Compound & Space group & System & Method & Remark & Result \\
\hline
W(110) with 0.9 Cl per nm² on its terrace & - & etch step *WCl4 + *Cl → WCl5(g) (the W is an adatom, and takes Cl from the terrace), 1.13 nm² cell & RPBE//r²SCAN+rVV10 & not checked against measurements; its electronic state is in doubt; the open-shell product is less sure & desorption energy of the gaseous product from its lowest adsorbed form found 3.55 eV \\
gaseous MoH & - & name: molybdenum monohydride & ωB97X-D3(BJ) & - & r(Mo-H) 1.724 Å \\
α-Al2O3(0001), hydroxylated, 15.3 bridging OH groups/nm² & - & reaction O-H* + Hf(NEtMe)4 → O-Hf(NEtMe)3* + HNEtMe (first ligand exchange), periodic surface cell, 1.37 nm² & r²SCAN+rVV10 & - & zero-point energy correction to the activation energy from the adsorbed state -0.07 eV; difference in zero-point energy between the transition state and the separated reactants -0.04 eV; zero-point energy correction to the adsorption energy before reaction 0.02 eV \\
gaseous W(NtBu)(NMe2) & - & name: (tert-butylimido)(dimethylamido)tungsten & r²SCAN-D4//ωB97X-D3(BJ) & the doublet is spin-contaminated, so the true gap may differ much; a ground state's spin is unsure & doublet-state electronic energy with respect to the quartet state 0.14 eV \\
amorphous HfO2 with 6.7 OH/nm² & - & reaction O-H* + Ru(dmpd)2 → O-Ru(dmpd)* + Hdmpd (Ru(dmpd)2 = bis(2,4-dimethylpentadienyl)ruthenium), 10 Pa gas pressure, 1.19 nm² cell & transition-state theory on HSE06-D3(BJ)//r²SCAN+rVV10 & r2SCAN+rVV10 missed its lab check on sticking probabilities; an approximate top, which may be no true saddle; one patch of a glass that a learned potential made; the saddle may be that of another motion & log10 of the site-normalised net rate (s⁻¹) at 150 °C, parallel reactions not considered -7.5; log10 of the site-normalised net rate (s⁻¹) at 250 °C, parallel reactions not considered -3.7; log10 of the site-normalised net rate (s⁻¹) at 350 °C, parallel reactions not considered -1.9; log10 of the site-normalised net rate (s⁻¹) at 450 °C, parallel reactions not considered -1.8 \\
Ir(111) (clean surface) & - & surface Ir atom (bonded to 9 Ir, and to C and Ru of the adsorbate; level with the adsorbate-free surface's top heavy atom) beside reacted Ru(EtCp)2 (split into C14H17Ru (on Ir) and H (on Ir)), surface coverage 0.98 nm⁻² & r²SCAN ΔSCF on r²SCAN+rVV10 geometries & its lab check passed, but had no case like this; other products may be lower & Ir 4f7/2 XPS peak position on a Fermi-referenced binding-energy scale calibrated with one measured line 60.63 eV; Ir 4f7/2 CLS relative to the substrate component -0.18 eV; Ir 4f7/2 BE shift from the substrate line (initial-state part only) -0.23 eV; final-state component of the Ir 4f7/2 CLS (referenced to the substrate line) 0.05 eV \\
bilayer of WSSe (S-W-Se from the bottom) on MoSSe (Se-Mo-S from the bottom) in AbA BcB stacking & - & anion positions in capital letters, lowest plane first, strained to remove the lattice mismatch & rev-vdW-DF2 with spin-orbit coupling & not checked against measurements & calculated energy gap 0.9 eV \\
the reaction AlBrI2* → AlBrI* + I* on Al-terminated Al3Ta(110) & - & - & harmonic transition-state theory on optB88-vdW//rev-vdW-DF2 & the same calculation in rev-vdW-DF2 missed its lab check on barriers & log10(k_f/s⁻¹) at 200 °C 9.1; log10(k_f/s⁻¹) at 300 °C 9.7; log10(k_f/s⁻¹) at 400 °C 10.1; log10 of the backward rate constant in site⁻¹ s⁻¹ at 300 °C and unit coverages 11.7; log10 of the reactive sticking probability at 300 °C 0.0 \\
otherwise hydrogen-terminated Si(001) 2x1 surface with non-rebonded SB-type steps & - & reaction SiH3CH3(g) → SiH3* + CH3* (dissociative adsorption) at two neighbouring atoms of a step's edge (bare Si and bare Si), periodic surface cell, 4.73 nm² & r²SCAN+rVV10 & not checked against measurements & adsorption energy before reaction (negative if bound) -0.27 eV; reaction energy with the separated reactants as the zero of energy, to the product -2.23 eV \\
H penetration into IrAl(110) (Al/Ir termination) & - & H coverage 2.0 atoms/nm², from the most stable subsurface site up to 2.15 Å deep to the most stable site at 2.15–4.3 Å depth, tunneling neglected & rev-vdW-DF2 + harmonic transition-state theory & not checked against measurements & decimal logarithm of the rate constant k in reciprocal seconds at 200 °C 4.3; decimal logarithm of the rate constant k in reciprocal seconds at 300 °C 5.9; decimal logarithm of the rate constant k in reciprocal seconds at 400 °C 7.0 \\
InGaZnO4 (R3m) with Sn on 6.25% of the In sites (7.7×10²⁰ cm⁻³) & - & crystal with Ga and Zn in separate layers, periodic array of neutral dopants, at the undoped r2SCAN lattice, no spin-orbit coupling & TASK on r²SCAN geometries & not checked against measurements & doping-induced valence band edge shift (aligned at the host cores) 0.006 eV; fraction of spectral weight preserved at the valence band edge 100 %; Sn share of the VB edge 0.0 %; shift of the conduction band minimum on doping, referenced to the host atomic cores -0.113 eV; remaining spectral weight at the bottom of the conduction band 99 %; projection of the CBM state onto Sn 2.8 % \\
Al2Ta3C & No. 213 & geometry optimized at the r²SCAN level & PBEsol + Boltzmann transport with a constant mean free path & not checked against measurements & transverse orbital magnetoresistance Δρ/ρ at Bλ = 100 T nm (averaged over three axes) 4.8 %; transverse orbital magnetoresistance Δρ/ρ at Bλ = 1000 T nm (averaged over three axes) 160 %; orbital Δρ/ρ (B ∥ I, three-axis average, Bℓ = 100 T nm) 1.9 %; orbital Δρ/ρ (B ∥ I, three-axis average, Bℓ = 1000 T nm) 25 % \\
clean cubic TaN(100) in a distorted geometry & - & surface Ta atom (bonded to 5 N and H, and to C of the adsorbate; 0.7 Å below the adsorbate-free surface's top heavy atom) beside intact adsorbed SiMe3(NHSiMe3), surface coverage 0.65 nm⁻² & PBEsol ΔSCF on r²SCAN+rVV10 geometries & its lab check passed, but had no case like this; the thin slab distorts; the surface is metastable, as it has a lower form; the slab is probably too thin, so it may be 0.4 eV off; its calibration, in a metal, may not carry over; at best metastable, as a reacted form is lower & Ta 4f7/2 XPS peak position on a Fermi-referenced binding-energy scale calibrated with one measured line 23.71 eV \\
gas-phase dissociation GaH2Et⁺ → GaH2⁺ + C2H5 & - & - & ωB97M-V//ωB97X-D3(BJ) & not checked against measurements & fragmentation energy at 0 K 1.22 eV \\
CH3 adsorbed on the Rh(111) surface & - & - & RPBE//rev-vdW-DF2 & the same calculation in rev-vdW-DF2 missed its lab check & E_ad (negative = bound) -1.41 eV; formation energy relative to CH4(g) and H2(g) 0.96 eV \\
one F atom replacing one O atom in a-InGaZnO4 & - & where the host O had one 1.97 Å bond to Zn and three bonds to In of 2.06, 2.20 and 2.21 Å & r²SCAN & a learned potential made the glass; not checked against measurements; one site in one model & energy of reaction of ½F2 with the oxygen vacancy of charge 0 to give a filled site of charge +1 (Fermi level at the bottom of the conduction band, negative if energetically favourable) -4.00 eV; energy of reaction of ½F2 with the oxygen vacancy of charge +2 to give a filled site of charge +1 (Fermi level at the bottom of the conduction band, negative if energetically favourable) -3.84 eV \\
SiO2 & No. 152 & low-quartz structure, equal triaxial tension, σ_1 = σ_2 = σ_3 & RPBE & not checked against measurements; the crystal gives way abruptly & σ_ideal in hydrostatic tension (true stress, first peak) 27.1 GPa; average linear strain (engineering) at peak stress 15.2 % \\
m-ZrO2 & - & F incorporated on the O sublattice next to the H interstitial, charge +1, spin 1/2, on the O site with 3 Zr at a mean 2.09 Å, about C1 symmetry, nucleus: O with 4 Zr at 2.17 to 2.25 Å, 2.21 Å from the atom with the most spin & DD-PBE0 on HSE06 geometries & this charge is never the stable one & isotropic hyperfine parameter a for ¹⁷O -0.77 MHz; axial component of the ¹⁷O hyperfine tensor, (A∥ − A_iso)/2 -3.16 MHz; oxygen-17 quadrupole coupling constant (QCC) -0.82 MHz; Voronoi atomic spin population ρ 0.041 electrons \\
thermal ALD of Mo on Mo(321) using Cp2MoH2 followed by O3 & - & doses: 10 Pa for 2 s then 100 Pa for 10 s, with 5 s purges & a mean-field microkinetic model on RPBE//rev-vdW-DF2 (worse than guessing on published processes) & this model missed its lab check; every site acts as a step edge in the model; the precursor already loosens a ligand as it lands; the model has no sink for the precursor's carbon, so any that stays limits growth; saturation is unsure, as dense layers rebuild the surface & minimum temperature of the ALD window, scanned from 50 to 400 °C 275 °C \\
SeOCl2⁻ + O dissociation channel of electron attachment to an isolated SeO2Cl2 molecule & - & - & B2GP-PLYP-D3(BJ)//ωB97X-D3(BJ) & not checked against measurements & thermochemical threshold at 0 K -0.69 eV \\
an O vacancy with added 2 H near the interface of amorphous SiO2 on amorphous InGaZnO4 & - & 5.6 Å into the amorphous SiO2 from interface 1 & HSE & one site in one model; this method missed its lab check & a_iso (1H, atom with the most spin, q = +1) 1455.2 MHz \\
amorphous Ga-Zn-O with Ga:Zn = 1:1 & - & Zn atom (bonded to 4 O at 1.89 to 2.46 Å), quenched, defect-free, sample ID 1 & r²SCAN & such values missed their lab check; a learned potential made the glass & nuclear quadrupole coupling constant C_Q of ⁶⁷Zn 43.3 MHz; quadrupolar asymmetry parameter η_Q 0.15 \\
freestanding (111)-oriented Hf0.5Zr0.5O2 thin film 5 cation layers thick, cut from the ferroelectric orthorhombic Pca2_1 phase & - & [001] polar axis, layer-by-layer Hf/Zr ordering, biaxial strain ε = -1.5%, adsorbate-free & r²SCAN+rVV10 & not checked against measurements; the k-mesh can miss a band edge & ionization potential of the positively poled surface 5.22 eV; IE of the P⁻ face 7.38 eV; χ (P⁺ surface) 2.46 eV; electron affinity of the negative polar surface 4.62 eV; calculated energy gap (counting any surface states) 2.8 eV \\
inward diffusion of O at the ferromagnetic Co(0001) surface & - & 2.1 O nm⁻², initial state: lowest-energy site ≤ 2.15 Å deep, final state: lowest-energy site 2.15–4.3 Å deep & RPBE + harmonic transition-state theory on rescaled rev-vdW-DF2 geometries and vibrations & - & decimal logarithm of the rate constant k in reciprocal seconds at 200 °C -4.3; decimal logarithm of the rate constant k in reciprocal seconds at 300 °C -1.3; decimal logarithm of the rate constant k in reciprocal seconds at 400 °C 0.8 \\